{"compound": "gallium vanadium oxide GaV3O8", "space_group": "Cm", "method": "PBE0", "calculated band gap [eV]": 2.97}
{"compound": "Ni2ZrO4", "space_group": "Fd-3m", "method": "r2SCAN+U", "volume [Å³ per atom]": 11.3}
{"compound": "Nb-Ga compound Nb3Ga2", "space_group": "P4/mbm", "method": "r²SCAN", "energy given off on taking up H2 [eV per molecule]": 0.25, "mass that the first step takes up as H2 [%]": 0.96}
{"compound": "zinc gallium aluminum telluride ZnGaAlTe4", "space_group": "I-4", "method": "AFQMC on cohesion (with the RPA's size correction)", "cohesive energy by AFQMC [eV per atom]": 3.011, "share of the cohesive energy that comes from correlation [%]": 46}